Computed values

PtPdSe$_{2}$S$_{2}$ [P$\bar{1}$, #2], Pd$_{\mathrm{Pt}}^{0}$ center (site 2 of 2), relative to the pure elements, supercell of 24 atoms; MACE-MPA-0 (machine-learned potential) (remark: doubtful: it includes the strain energy of another functional's geometry); formation energy: -0.11 eV
Ba3ZrSnO7 [I4mm], neutral O vacancy (next to 1 Sn), 24-atom cell, from the pure elements; SevenNet-0 (machine-learned potential); formation energy: 4.51 eV
Hf$_{3}$CN$_{2}$ [I4/mmm, #139], N$_{\mathrm{C}}^{0}$ center, relative to the pure elements, supercell of 30 atoms; PBE; formation energy: -1.16 eV
Ga$_{3}$PAs$_{2}$ [Imm2, #44], P$_{\mathrm{i}}^{0}$ center, relative to the pure elements, supercell of 30 atoms; PBEsol+D3(BJ) (remark: doubtful: it includes the strain energy of another functional's geometry); formation energy: 2.91 eV
A15 Mo3Pt [Pm-3n], neutral Pt-on-Mo antisite, 32-atom cell, Pt-rich; PET-OMat-S (machine-learned potential); formation energy: -0.14 eV
Bi$_{2}$Sb$_{2}$SeTe$_{5}$, v$_{\mathrm{Te}}^{0}$ center (site 3 of 5) in a sheet, relative to the pure elements, supercell of 20 atoms; r2SCAN (remark: doubtful: it includes the strain energy of another functional's geometry); formation energy: 1.90 eV
BiSb3SeTe5 [Cm], neutral Te interstitial, 30-atom cell, from the pure elements; PET-OMAD-S+D3(BJ) (machine-learned potential); formation energy: 2.14 eV
ScGe$_{2}$SbTe$_{5}$ [P3m1, #156], v$_{\mathrm{Ge}}^{0}$ center (site 2 of 2), relative to the pure elements, supercell of 36 atoms; rev-vdW-DF2; formation energy: 0.57 eV
2H-TaSe2 [P63/mmc], neutral Se vacancy, 24-atom cell, Ta-rich; PBE+D3(BJ); formation energy: 1.46 eV
lithium zinc cadmium arsenide (Li$_{4}$ZnCd$_{3}$As$_{4}$) [P$\bar{4}$3m, #215], v$_{\mathrm{As}}^{0}$ center, relative to the pure elements, supercell of 24 atoms; PBE; formation energy: 2.25 eV
zirconium tantalum carbide (ZrTa$_{2}$C$_{3}$) [Immm, #71], v$_{\mathrm{C}}^{0}$ center (site 2 of 2), relative to the pure elements, supercell of 30 atoms; PBE; formation energy: 0.45 eV
Ge$_{5}$Si$_{3}$ [Cm, #8], v$_{\mathrm{Ge}}^{0}$ center (site 1 of 5), silicon-rich, 32 atoms/cell; LDA (remark: doubtful: it includes the strain energy of another functional's geometry); formation energy: 2.74 eV